DFT results

At the PBE0-D3(BJ)//ωB97X-D3(BJ) level, the gas-phase dissociative ionization e⁻ + RhMeCl → RhMe⁺ + Cl + 2 e⁻ (remark: not checked against measurements) shows a thermochemical threshold energy at 0 K of 11.21 eV.
According to ωB97M-V//ωB97X-D3(BJ), electron-impact ion-pair formation from gas-phase Ta(O)H₂ giving TaH₂⁺ and O⁻ (remark: not checked against measurements) has a thermochemical threshold energy at 0 K of 14.28 eV.
According to CCSD(T)//ωB97X-D3(BJ), the gas-phase dissociative ionization e⁻ + AlMe3(OH2) → AlMe3 + H2O⁺ + 2 e⁻ (remark: not checked against measurements) has a thermochemical threshold energy at 0 K of 13.20 eV.
According to CCSD(T)//ωB97X-D3(BJ), the gas-phase electron–GaHCl collision process yielding the GaH⁺ fragment ion, a neutral Cl atom and 2 free electrons (remark: not checked against measurements) has a thermochemical threshold energy at 0 K of 11.33 eV.